First-principles data

crystal; system; theory; remark; minimum Mo_ads–Mo_surf bond length [angstrom]
Mo(CO)6 adsorbed on bare Mo(110); coverage 0.89 per nm², intact; rev-vdW-DF2; partly dissociated, with a bond stretched by over 18%; 2.70